| Formula | Symmetry | System | Theory | Remark | Result |
|---|---|---|---|---|---|
| As5P3O12 | P1 | - | PBEsol+D3 | doubtful: it includes the strain energy of another functional's geometry | ΔEf -1.35 eV per atom |
| ZrS2 | - | sheet, -0.75% uniaxial strain along a shortest lattice vector | GFN1-xTB (tight binding) | - | wavenumber of the lowest-lying optical phonon at the Brillouin zone centre (negative if imaginary) 164.2 1/cm |